MoSeTe (Pmma), In substituting for Mo (next to 2 Se and 4 Te), 1 in 8 by PBE+D3(BJ) (remark: doubtful) → total spin moment per cell 0.330 μB, maximum local spin moment 0.081 μB